RPA@r2SCAN predicts that MgZrAuZn [F-43m] has an E_form of -0.41 eV/atom.
HSE06 gives Ba₂PtZn [Amm2] an E_form of -0.55 eV/atom.
r2SCAN+SOC gives CuHf₂As₃ [P4̄m2] an E_form of -0.73 eV/atom.
r2SCAN+SOC predicts that TiNbRu₃Al [Amm2] (remark: doubtful: it includes the strain energy of another functional's geometry) has an E_form of -0.73 eV/atom.
PET-OMat-S+D3(BJ) (machine-learned potential) gives In₂Se₂BrI [Cm] an E_form of -0.70 eV/atom.
HSE06 predicts that YHfN [P-6m2] has an E_form of -1.08 eV/atom.
MS2 gives BaHOBr [P6₃mc] (remark: doubtful: it includes the strain energy of another functional's geometry) an E_form of -2.12 eV/atom.
PBEsol predicts that Cs₂FBr [R3̄m] has an E_form of -2.25 eV/atom.
PBEsol predicts that MgZn2Te3 [P3m1] has an E_form of -0.52 eV/atom.
r2SCAN predicts that BaSrCa₂Li [P4/mmm] has an E_form of 0.12 eV/atom.
SCAN predicts that MgRh2CuB [P4/mmm] has an E_form of -0.40 eV/atom.
HSE06 predicts that Al5As2Sb3 [R-3m] has an E_form of -0.09 eV/atom.
r2SCAN predicts that CaNiCN [P4/nmm] has an E_form of -0.61 eV/atom.
r2SCAN predicts that Ga₃AlSbAs₃ [Pm] has an E_form of -0.41 eV/atom.
PBEsol predicts that beta-BiNbO₄ has an E_form of -2.18 eV/atom.
PBEsol predicts that Al₄N₂PAs [R3m] has an E_form of -0.59 eV/atom.
r2SCAN predicts that MnIr₃ [P2/m] has an E_form of -0.22 eV/atom.
HSE06 gives Ag₂AlGaSe₂Te₂ [C2] an E_form of -0.55 eV/atom.
MS2 predicts that FrBrCl [C2/m] (remark: doubtful: it includes the strain energy of another functional's geometry) has an E_form of -1.44 eV/atom.
r2SCAN gives TiNbC [R3m] an E_form of -0.66 eV/atom.
r2SCAN gives TaH [Cccm] an E_form of -0.21 eV/atom.
HSE06 gives Pb₃ZnSTe₃ [R3m] an E_form of -0.42 eV/atom.
MS-B86bl predicts that GaAl₃P₃Sb [Cm] has an E_form of -0.41 eV/atom.
HSE06+D3(BJ) gives LaHI₂ [P6₃/mmc] (remark: doubtful: it includes the strain energy of another functional's geometry) an E_form of -1.74 eV/atom.
LDA predicts that RbGaGeBr₂Cl₄ [C2] has an E_form of -1.30 eV/atom.
PBEsol predicts that BaRaSe₂ [Pmmm] (superlattice period 3 + 3) has an E_form of -1.99 eV/atom.
rVV10 gives Zr3PtSe8 [P-3m1] an E_form of -1.07 eV/atom.
r2SCAN+rVV10 gives ZnHfO₃ [R3c] an E_form of -2.91 eV/atom.
PET-OMat-S (machine-learned potential) predicts that Ta₂Nb₂CN [P3m1] has an E_form of -0.70 eV/atom.
LDA predicts that Ba3RaPd2O6 [C2] (remark: doubtful: it includes the strain energy of another functional's geometry) has an E_form of -2.29 eV/atom.
PBEsol gives NaZn2AlS4 [I-42m] an E_form of -0.97 eV/atom.
r2SCAN predicts that Mg3Co4Si4 [I-43m] has an E_form of -0.31 eV/atom.